{"compound": "Nb2Pt2SeS3Te4", "system": "two-dimensional crystal", "method": "PET-MAD-S 1.6 (machine-learned potential)", "mixing enthalpy ΔH_mix with respect to NbPtSe2Te2 and NbPtS2Te2 in the same 2D structure [meV per atom]": 0.856}
{"compound": "Nb2Pt2Se3STe4", "system": "sheet", "method": "DFT (PBEsol)", "remark": "doubtful: a reported test of magnetic order or of stability may not show what is said of it", "mixing enthalpy ΔH_mix with respect to NbPtSe2Te2 and NbPtS2Te2 in the same 2D structure [meV per atom]": -0.992}